Simulation summary

According to CCSD(T)//ωB97X-D3(BJ), the gas-phase dissociative ionization e⁻ + MoO(NMe2) → MoO + NMe2⁺ + 2 e⁻ (remark: not checked against measurements; some of this molecule's thresholds have a large triples correction; a ground state's spin is unsure; the ion is taken intact, though it has a lower isomer) has a 0 K thermochemical limit for the reaction of 12.68 eV.

At the BEEF-vdW on rescaled rev-vdW-DF2 geometries level, S in place of one Cu atom 1.0 Å below the Al-terminated θ-CuAl2(001) surface (S relaxes off the site) (remark: the same calculation in rev-vdW-DF2 missed its lab check on pure metals) shows a S_Cu defect formation energy with chemical potentials from gas-phase H$_{2}$S minus H$_{2}$ for S and the elemental solid for Cu of -0.99 eV.

At the r²SCAN-D4//ωB97X-D3(BJ) level, the gas-phase dissociative electron attachment e⁻ + MeNO2 → NO2⁻ + CH3 (parent molecule: nitromethane) (remark: not checked against measurements) shows a 0 K thermochemical limit for the reaction of 0.31 eV.

At the ωB97X-D3(BJ) level, gaseous AlMe2(NHMe)⁺ (doublet, cation of: dimethyl(methylamido)aluminium) shows an Al–C interatomic distance (central atom to ligand) of 1.918 angstrom, a R_Al–N of 1.984 angstrom, a carbon–aluminum–carbon angle of 143 °, a smallest angle between Al–C and Al–N bonds at the same Al atom of 108 ° and a widest C–Al–N angle of 109 °.

At the ωB97X-D3(BJ) level, gaseous InMe(iPr) (name: isopropyl(methyl)indium) shows a zero-point energy of 3.469 eV.

At the GGA-PBEsol level, the band of the scissor of NH2 bonded to two Si (one mode per cell) at the reacting site after the step N-MoCl4* + NH3 → N-MoCl3(NH2)* + HCl (earlier: MoCl5 binds at N-H and loses Cl as HCl; one surface proton had also moved) on β-Si3N4(0001) with 6.0 NH2 and 6.0 NH per nm² (1.5 nm² cell) (remark: such values missed their lab check in r2SCAN+rVV10; the product may have lower forms) shows a harmonic vibrational frequency of 1535 1/cm.

According to rev-vdW-DF2, the C$_{2}$H$_{5}$* + O* → CH$_{3}$CH* + OH* step on the (110) surface of Mo (remark: this method missed its lab check) has an E$_{a}$ relative to separately adsorbed reactants of 1.34 eV.

According to optB88-vdW//r²SCAN+rVV10, H2 adsorbed on methylated amorphous SiO2 (a model of SiOCH), with 2.8 Si-CH3 and 1.4 OH per nm², carrying the product of O-H* + RuCp2 → O-Ru(C5H5)* + CpH (slab cell with a surface area of 1.45 nm²) (remark: not checked against measurements; one patch of a glass that a learned potential made; the slab may have a lower form) has an adsorption energy for molecular (undissociated) adsorption, negative if favorable of -0.35 eV.